Computed values

[r2SCAN meta-GGA] monoclinic BiOsSe (space group P21/c, No. 14): ΔE(VB1–VB2) = 0.01 eV
[r2SCAN meta-GGA] orthorhombic Pr2O2(CO3) (space group Cmcm, No. 63): ΔE(VB1–VB2) = 0.04 eV
[r2SCAN+rVV10] orthorhombic K2MoOS3 (space group Pnma, No. 62): ΔE(VB1–VB2) = 0.00 eV
[r2SCAN meta-GGA] monoclinic CuAuSe4 (space group P21/m, No. 11): ΔE(VB1–VB2) = 0.06 eV
[r2SCAN+rVV10] rhombohedral TaHS2 (space group R3m, No. 160): ΔE(VB1–VB2) = 1.00 eV
[r2SCAN+rVV10] C6H11N3O3 (space group P21): ΔE(VB1–VB2) = 0.00 eV
[r2SCAN+rVV10] triclinic C10H11NTe (space group P-1, No. 2): ΔE(VB1–VB2) = 0.01 eV
[r2SCAN+rVV10] monoclinic Cs2Ge2S5 (space group C2/c, No. 15): ΔE(VB1–VB2) = 0.00 eV
[r2SCAN meta-GGA] Fr3(HSeO4)(SeO4) (space group Cm): ΔE(VB1–VB2) = 0.02 eV
[r2SCAN+rVV10] monoclinic BaGa2GeS6 (BGGS) (space group C2/c, No. 15): ΔE(VB1–VB2) = 0.33 eV
[r2SCAN+rVV10] monoclinic Li3Sm2YTe6 (space group C2/m, No. 12): ΔE(VB1–VB2) = 0.02 eV
[r2SCAN meta-GGA] triclinic stannous pyrophosphate: ΔE(VB1–VB2) = 0.08 eV
[r2SCAN meta-GGA] BaWO4 (space group Cmcm): ΔE(VB1–VB2) = 0.00 eV
[r2SCAN+rVV10] tetragonal K2PdI4 (potassium tetraiodopalladate) (space group I4/mmm, No. 139): ΔE(VB1–VB2) = 0.38 eV
[r2SCAN meta-GGA] Ca2PtO4 (space group Pbca): ΔE(VB1–VB2) = 0.03 eV
[r2SCAN meta-GGA] monoclinic KHoP4O12 (space group C2/c, No. 15): ΔE(VB1–VB2) = 0.01 eV
[r2SCAN+rVV10] orthorhombic K2Te3 (potassium tritelluride) (space group Pnma, No. 62): ΔE(VB1–VB2) = 0.00 eV
[r2SCAN meta-GGA] monoclinic Na3LiZnTeO6 (space group C2, No. 5): ΔE(VB1–VB2) = 0.01 eV
[r2SCAN meta-GGA] Cu3GaAl2Se6 (space group C2): ΔE(VB1–VB2) = 0.06 eV
[r2SCAN meta-GGA] rhombohedral InS (indium monosulfide) (space group R3m, No. 160): ΔE(VB1–VB2) = 1.11 eV
[r2SCAN meta-GGA] orthorhombic CuGeON (space group Pmc21, No. 26): ΔE(VB1–VB2) = 0.85 eV
[r2SCAN meta-GGA] orthorhombic Na2ScSbS4 (space group Imma, No. 74): ΔE(VB1–VB2) = 0.13 eV
[r2SCAN meta-GGA] Zn2SnO4 (space group Cmmm): ΔE(VB1–VB2) = 0.59 eV
[r2SCAN meta-GGA] triclinic Y4Zr3O12 (space group P1, No. 1): ΔE(VB1–VB2) = 0.00 eV